Calculated properties

At the GAM level, a (110)-oriented surface of TiW2CrN2 (titanium tungsten chromium nitride) [P4mm] (t_film = 6.3 Å) shows a work function of 3.86 eV.
According to r2SCAN meta-GGA, a (110)-oriented surface of Pd-Ag-Al compound Pd2Ag2Al [I4/mmm] (t_film = 8.2 Å) has a work function of 4.46 eV.
At the r2SCAN meta-GGA level, a (10-10)-oriented surface of Mg-Cu compound MgCu2 [P63/mmc] (t_film = 12.8 Å) shows a work function of 3.80 eV.
At the TASK level, a substitutional Y impurity at the Zr site in a sheet of ZrSnSe4 (zirconium tin selenide) (1 of 4 replaced) shows a work function of 6.60 eV.
At the DFT-LDA level, a (111)-oriented film of Nb-W compound NbW (slab thickness of about 7 Å) shows a work function of 3.73 eV.
According to DFT (PBEsol), a (10-10)-oriented surface of Hf-Rh-Pd-Al compound Hf3RhPd2Al3 [P-62m] (t_film = 18.6 Å) has a work function of 4.04 eV.
At the r2SCAN+SOC level, a (101)-oriented surface of Ta5Cu4Ge4 (tantalum copper germanide) [I4/m] (t_film = 10.3 Å) shows a work function of 4.27 eV.
According to mBEEF, a (110)-oriented surface of Y-Pd-Cu compound Y3PdCu2 [P4/mmm] (t_film = 4.9 Å) has a work function of 3.08 eV.
According to DFT (PBEsol), a (100)-oriented surface of Ta2Si (ditantalum silicide) [Pnma] (t_film = 10.1 Å) has a work function of 3.84 eV.
According to r2SCAN meta-GGA, a (001)-oriented surface of MgRh4Ge6 (magnesium rhodium germanide) [I-42m] (t_film = 9.0 Å) has a work function of 5.02 eV.
According to r2SCAN+SOC, a (101)-oriented surface of Zr-Ru-Rh compound Zr4RuRh [P4/mmm] (t_film = 9.4 Å) has a work function of 3.00 eV.
According to r2SCAN meta-GGA, a sheet of NbSiSe [P4/nmm] (2 layers) (remark: doubtful) has a work function of 4.61 eV.
At the HSE06 hybrid DFT level, a (11-20) film of CoNiCu3 (about 7 Å thick, with Ir for the outermost Co) (remark: doubtful) shows a work function of 4.37 eV.
According to r2SCAN+SOC, a (100)-oriented surface of W-Mo compound WMo [P4/nmm] (t_film = 11.1 Å) has a work function of 4.67 eV.
At the r2SCAN+rVV10 level, a 2D sheet of ZrReSe4 (zirconium rhenium selenide) [C2/m] (2-layer) shows a work function of 5.57 eV.
According to DFT (PBEsol), a (11-20)-oriented film of Ir-Cu-Al compound IrCu3Al6 (~8 Å thick, outermost Al replaced by Ga) has a work function of 4.70 eV.